ScZn6Zr (space group #38); r2SCAN; states at the Fermi level per eV per atom of its element (Sc 3d): 0.84; states at the Fermi level per eV per atom of its element (Zr 4d): 0.93; states at the Fermi level per eV per atom of its element (Zn 3d): 0.011
Y2Pd6B (space group Fm-3m); r2SCAN; mean Bader charge (Y): 1.80 e; mean Bader charge (Pd): -0.62 e; mean Bader charge (B): 0.14 e
CuSr (space group #62); r2SCAN; resistivity times mean free path along worst axis: 26.5 ×10⁻¹⁶ Ω m²
CdCs2F5K (space group #71); r2SCAN; electrons per atom (filled shells, Cs 5p): 5.9; band centre from the valence band top (filled shells, Cs 5p): -5.88 eV; electrons per atom (filled shells, K 3p): 6.0; band centre from the valence band top (filled shells, K 3p): -11.44 eV; electrons per atom (filled shells, Cd 4d): 9.9; band centre from the valence band top (filled shells, Cd 4d): -4.95 eV
C12H20CoN10O6 (space group #2); r²SCAN+rVV10; energy above hull: 195 meV/atom; cohesive energy: 4.59 eV/atom; density: 1.69 g/cm³
MgMn3Pd4 (space group #69); r2SCAN; log moment slope with log volume: 0.36; hydrostatic bulk modulus: 130 GPa
RbNaPuCl6 (space group P-31c); r²SCAN+rVV10; shear modulus: 4.3 GPa; Young's modulus: 11.6 GPa; Poisson ratio: 0.34; density: 3.22 g/cm³; hydrostatic bulk modulus: 10.6 GPa; universal anisotropy index: 4.4
Cl6LiRbSb (space group #149); r²SCAN+rVV10 shifted to the HSE06 gap; computed onset above band gap: 0.12 eV; onset of direct absorption at 10 per μm: 4.51 eV; direct absorption at 589 nm: 0.00 per μm; efficiency of an ideal solar cell 0.5 μm thick by direct absorption: 3.8 %
SrAu2Bi3 (space group C2/m); r²SCAN+rVV10; computed band gap: 0.0 eV
Ge4Ir3Mg2Ni (space group #115); r2SCAN; mean Bader charge (Mg): 1.64 e; mean Bader charge (Ni): -0.09 e; mean Bader charge (Ir): -1.41 e; mean Bader charge (Ge): 0.26 e
Cs2NaCmI6 (space group #225); r²SCAN+rVV10; other spins edge below the valence band top: 0.00 eV; other spins edge above the conduction band bottom: 0.72 eV
Ga9Ni4Sc11 (space group #65); r2SCAN; electrons per atom (filled shells, Ga 4p): 2.5; band centre from the Fermi level (filled shells, Ga 4p): -2.59 eV